Computed values

a-Si3N4 with an areal density of 4.3 per nm² for NH2 and 4.3 per nm² for NH, reaction Mo(CO)6 → Mo(CO)5* + CO at a full inhibitor layer of butanal (bound by butanal → C4H8O*; 0.9 per nm²), surface cell area 1.16 nm² / r2SCAN+rVV10 (remark: not checked against measurements; its edge-sharing tetrahedra may be unusually reactive; one patch of a glass that a learned potential made; the slab has a lower form) / transition-state energy (relative to the separated reactants) 0.58 eV / activation barrier (from the adsorbed state) 1.17 eV / shift of the transition-state energy by the inhibitor (inhibited less uninhibited surface, each at its best site) 0.04 eV / reaction energy (from the separated reactants to the adsorbed products) 0.02 eV / reaction energy (from the separated reactants to the separated products) 0.17 eV
Mg-doped Co(0001) with 0.25 ML Mg substituted in the surface layer / r2SCAN+rVV10 (remark: the added element's arrangement is assumed) / work function 3.79 eV
CH3O adsorbed on Hf/N-terminated HfN(100), supercell area of 1.03 nm² / r2SCAN+rVV10//rev-vdW-DF2 (remark: not checked against measurements; the surface itself rearranges; the program warned about an electronic state) / mean formation energy per adsorbate (11.7 per nm², against CH4(g), H2O(g) and H2(g)) -0.40 eV
tetragonal (P42/nmc) Hf0.5Zr0.5O2 with La on 6.25% of the cation sites, Si on 3.12% of the cation sites and compensating vacancies on 1.56% of the O sites, stress-free, one quasi-random Zr15Hf14La2SiO63 cell / PBEsol (remark: not checked against measurements) / shortest edge of the pseudocubic cell 5.096 Å / middle edge of the pseudocubic cell 5.101 Å / longest edge of the pseudocubic cell 5.168 Å